DFT-LDA gives CoPd in P$\bar{3}$m1, no. 164 a volume of 12.4 Å3/atom.